Calculated properties

1. gaseous MoCl(PMe3), name: chloro(trimethylphosphine)molybdenum: binary-encounter-Bethe (BEB) theory on Hartree-Fock orbitals with an ωB97M-V threshold (remark: not checked against measurements; Hartree-Fock's electronic state may differ from DFT's) Maxwellian electron-impact ionization rate coefficient at T_e = 2 eV 1.1e-15 m³/s, Maxwellian electron-impact ionization rate coefficient at T_e = 3 eV 6.7e-15 m³/s, Maxwellian electron-impact ionization rate coefficient at T_e = 5 eV 3.6e-14 m³/s, Maxwellian electron-impact ionization rate coefficient at T_e = 10 eV 1.6e-13 m³/s
2. supported Ir_4 cluster on a single layer of MoSe2, lowest in energy among the heaped or upright isomers: r2SCAN+rVV10 d_min(Ir-Ir) in the cluster 2.51 Å, nearest-neighbour distance to surface Se 2.35 Å, Bader net charge on the supported cluster (positive = electron-deficient) -0.18 e, μ_spin(cluster), Hirshfeld 2.6 Bohr magnetons, metal–support adhesion energy of the whole cluster, with the free cluster held in its adsorbed shape (positive if bound) 5.71 eV